First-principles data

Task: estimate the PBEsol result for 4H-silicon carbide (P63mc) (P63mc configuration 1 prior to optimization).
Answer: energy relative to the R3m phase -0.44 meV per atom